Calculations on monoclinic CuAg3Br4Cl4 in #12 with HSE06+D3(BJ) (remark: doubtful) yield an AgBrCl–CuBrCl mixing energy (P2/m endmembers as reference) of -35.20 meV per atom.